DFT results

r²SCAN run on monoclinic FeNiB₂ (P2₁/m) finished: largest atomic moment = 1.58 μB, magnetisation = 0.00 T, size of the spin polarisation at Fermi level = 0.00 %, lead of parallel spins over the best other order = -58 meV per magnetic atom
r2SCAN+rVV10 run on monoclinic SnF₃ (C2/c) finished: volume = 14.7 Å³ per atom